At the PBE+D3(BJ) level, a nanosheet of AlAsCuI (biaxial in-plane strain ε = +2.4%) shows a calculated band gap of 0.00 eV.